Computed values

[hybrid DFT (HSE06)] Nb₂MoPt (space group Fm3̄m, cubic): elastic stiffness c44 = 96.13 GPa, ν (Hill average) = 0.374